Computed values

Compound	Case	Functional	Remark	Formation plus migration energy for long-range diffusion, from the lowest-energy site, charge state +2 [eV]
V_O defect in amorphous InGaZnO$_4$ generated with a cooling rate of 270 K/ps	E$_F$ at CBM, ½O$_2$ as reference state, 168-atom structure no. 4	DFT-HSE06	a learned potential made the glass; not checked against measurements; corrected for the glass's own relaxation	3.55